Computed values

[DFT-r2SCAN] amorphous InGaZnO4 cooled from the melt at 3 K/ps, O atom (bonded to 2 In and 2 Ga; to 2 In and 1 Ga without the defect; 3.41 Å from the defect) at an O vacancy holding one H (charge +1; as H on metal; the missing O was bonded to 2 Ga and 1 Zn; nearest metals Ga at 1.8 Å, Ga at 2.0 Å, Zn at 2.7 Å, Zn at 2.9 Å and Zn at 3.2 Å) (remark: such values missed their lab check; a learned potential made the glass): ¹⁷O C_Q = -2.32 MHz, ηQ = 0.79